{"compound": "(110)-oriented Ra2LuMoO6 surface", "space_group": "No. 225", "system": "d_slab = 5.9 Å", "method": "r2SCAN", "mean nearest-neighbour (NN) spacing [Å]": 2.090, "extent of the slab's atomic coordinates along the surface normal [Å]": 5.189, "shortest interatomic distance [Å]": 1.770}
{"compound": "(010)-oriented CaTa2O6 surface", "space_group": "No. 12", "system": "d_slab = 3.8 Å", "method": "HSE06", "mean nearest-neighbour (NN) spacing [Å]": 1.884, "extent of the slab's atomic coordinates along the surface normal [Å]": 2.888, "shortest interatomic distance [Å]": 1.797}
{"compound": "(100)-oriented Co3Si surface", "space_group": "No. 139", "system": "d_slab = 5.3 Å", "method": "PBEsol", "mean nearest-neighbour (NN) spacing [Å]": 2.377, "extent of the slab's atomic coordinates along the surface normal [Å]": 3.586, "shortest interatomic distance [Å]": 2.363}
{"compound": "(110)-oriented MnFe3PtNi3 surface", "space_group": "No. 99", "system": "d_slab = 5.5 Å", "method": "r2SCAN", "mean nearest-neighbour (NN) spacing [Å]": 2.458, "extent of the slab's atomic coordinates along the surface normal [Å]": 4.173, "shortest interatomic distance [Å]": 2.384}
{"compound": "(110)-oriented Ti3PN surface", "space_group": "No. 63", "system": "d_slab = 12.1 Å", "method": "r2SCAN", "mean nearest-neighbour (NN) spacing [Å]": 2.124, "extent of the slab's atomic coordinates along the surface normal [Å]": 11.13, "shortest interatomic distance [Å]": 1.978}
{"compound": "LaPtGe3", "space_group": "I4mm", "system": "(100) surface, 6.7 Å film", "method": "r2SCAN", "mean nearest-neighbour (NN) spacing [Å]": 2.601, "extent of the slab's atomic coordinates along the surface normal [Å]": 4.807, "shortest interatomic distance [Å]": 2.383}
{"compound": "(010)-oriented Ti3In2Se6 surface", "space_group": "No. 12", "system": "d_slab = 5.3 Å", "method": "r2SCAN", "mean nearest-neighbour (NN) spacing [Å]": 2.572, "extent of the slab's atomic coordinates along the surface normal [Å]": 4.208, "shortest interatomic distance [Å]": 2.407}
{"compound": "(10-10)-oriented RuIr surface", "space_group": "No. 164", "system": "d_slab = 4.7 Å", "method": "r2SCAN", "mean nearest-neighbour (NN) spacing [Å]": 2.606, "extent of the slab's atomic coordinates along the surface normal [Å]": 2.832, "shortest interatomic distance [Å]": 2.585}